[r²SCAN] IrLi3O4 (space group P-1, no. 2), potassium-for-lithium substitution (site 1 of 2), on 1 of 18 sublattice sites: net spin moment of the cell = 0.000 μB, largest spin moment on one atom = 0.948 μB